formula & space group & system & theory & remark & result \\
\hline
NaAg$_{2}$TlSe$_{2}$ & P-3m1, no. 164 & (11-20) surface, film thickness 11.1 Å & HSE06 & - & specific surface energy 0.3 J/m² \\
Sr$_{5}$Sn$_{2}$ & - & film with its surfaces parallel to the (001) planes, thickness of about 8 Å, with substitution of the outermost Sn by In & r2SCAN & - & calculated electronic band gap 0.0 eV \\
Ta2Co3Cu3 & Cm & (010) surface, 9.0 Å film & PBEsol & - & electronic DOS in a window of about ±0.2 eV centered on the Fermi energy 0.888 states/eV per atom \\
NbVMn$_{2}$ & P4/mmm, no. 123 & (110) surface, film thickness 4.1 Å & vdW-DF2 & doubtful & total magnetic moment per atom 0.3 μ_B/atom \\
MgCd$_{2}$O$_{3}$ & Cc, no. 9 & - & HISS & - & calculated electronic band gap 2.8 eV \\
KLuW2O8 & C2/c & neutral O vacancy (site 2 of 4), 24-atom cell & AM05 & - & net spin magnetization integrated over the cell 2 Bohr magnetons; largest local spin magnetic moment μ$_{spin}$ 1.288 Bohr magnetons \\
Nb$_{3}$WSi$_{2}$C$_{6}$ & P3m1, no. 156 & Ta-for-Nb substitution (Ta$_\text{Nb}$) (site 1 of 3), site fraction 1/9 & TPSS & doubtful: it includes the strain energy of another functional's geometry & substitution energy E$_{sub}$ -0.4 eV \\
Fr$_{2}$PtH$_{2}$ & I4/mmm, no. 139 & Rh-for-Pt substitution (Rh$_\text{Pt}$), site fraction 1/5 & PBEsol & - & substitution energy E$_{sub}$ 2.3 eV \\
ScCu$_{3}$Ga$_{2}$ & P6$_{3}$/mmc, no. 194 & (10-10) surface, film thickness 7.2 Å & HISS & - & calculated electronic band gap 0.0 eV \\
M'-type LuTaO$_{4}$ & - & neutral native O interstitial (O$_\text{i}$), 24 atoms per supercell, pure elements as reference & SevenNet-l3i5 (machine-learned potential) & - & E$_{form}$ 1.9 eV \\
MgY$_{3}$N & R-3c, no. 167 & (10-10) surface, film thickness 5.9 Å & r2SCAN & - & electronic DOS in a window of about ±0.2 eV centered on the Fermi energy 0.881 states/eV per atom \\
PtPd$_{3}$ & P-6m2, no. 187 & Ga-for-Pt substitution (Ga$_\text{Pt}$), site fraction 1/9 & PBEsol & - & substitution energy E$_{sub}$ -1.8 eV \\